First-principles data

Cu2ZrSe3 (C2/m), temperature: 300 by Boltzmann equation in the hybrid HSE06 → mean phonon thermal conductivity at 300 K from Boltzmann transport with the HSE06 hybrid functional 1.07 W/(m K), smallest principal value of the HSE06 BTE lattice thermal conductivity tensor at 300 K 0.66 W/(m K), max-to-min anisotropy ratio of the phonon thermal conductivity at 300 K from HSE06 BTE calculations 2.06, HSE06 mean relative line width of the phonon modes at 300 K from the Peierls-Boltzmann equation 6.10 %, ratio of coherences' conductivity κC to total lattice thermal conductivity at 300 K (Boltzmann equation, HSE06) 16.20 %
TlPt2Sb3 (Pm, no. 6) by r2SCAN, from the optical spectrum → ωp,intra 4.29 eV